First-principles data

## In4HfSn2O12 [P1]
DSH results
median ħω of optical transitions: 11.17 eV